ωB97X-D3(BJ) predicts that an intermediate of the gas-phase ligand exchange Ta(N(CH3)2)5 + BH3 → TaH(N(CH3)2)4 + BH2N(CH3)2 (singlet, with both the old and the new bonds) has a d(Ta–N) for the bond broken by the reaction of 2.31 Å, a Ta-N Mayer bond order (bond broken by the reaction) of 0.39, a d(B–H) for the bond broken by the reaction of 1.28 Å, a B-H Mayer bond order (bond broken by the reaction) of 0.57, a d(Ta–H) for the bond formed by the reaction of 1.99 Å and a Mayer bond index of the Ta-H bond that the reaction creates of 0.35.